MoOI3* → MoOI2* + I* on Mo(110) already carrying 8.0 × 10¹⁴ O adatoms/cm², 1.12 nm² surface supercell | harmonic transition-state theory on optB88-vdW//rev-vdW-DF2 (remark: the same calculation in rev-vdW-DF2 missed its lab check on clean surfaces' barriers; the layer rearranges into a higher form than its reference, and a lower one may exist; the barrier may be too high, as the path starts above the reactants' lowest state; the saddle has no imaginary mode on a rigid slab) | log10 of the forward rate coefficient in s⁻¹ at 200 °C: 6.0 | log10 of the forward rate coefficient in s⁻¹ at 300 °C: 7.2 | log10 of the forward rate coefficient in s⁻¹ at 400 °C: 8.0 | lg(k_rev/s⁻¹) at 300 °C, site-normalised, unit coverages: 5.7
reaction CHCHCO* + O* → CCHCO* + OH* on the Ru(0001) surface | harmonic transition-state theory on optB88-vdW//rev-vdW-DF2 (remark: the same calculation in rev-vdW-DF2 missed its lab check on barriers) | log10 of the forward rate constant in s⁻¹ at 200 °C, per site at unit coverages: -2.5 | log10 of the forward rate constant in s⁻¹ at 300 °C, per site at unit coverages: 0.3 | log10 of the forward rate constant in s⁻¹ at 400 °C, per site at unit coverages: 2.2 | lg(k_rev/s⁻¹) at 300 °C, site-normalised, unit coverages: 4.6